Calculated properties

DFT-r2SCAN predicts that orthorhombic IrW3B3 in Cmcm, orthorhombic has a theoretical density of 16.66 g cm⁻³, a formation energy with respect to competing phases of 55 meV per atom, an E_coh of 7.41 eV per atom and a density of states at the Fermi level of 0.47 per eV per atom.

r2SCAN+U gives Mg2MnWO6 in P21/c a calculated lowest direct bandgap of 2.17 eV.